First-principles data

BiGa26N27 in Fm-3m, (100) surface
functional: DFT (r2SCAN)
specific surface energy: 0.45 J/m²

Zn$_{4}$TeSe$_{3}$ in Pmm2, no. 25
functional: HSE06+D3
V/N: 23.4 Å³ per atom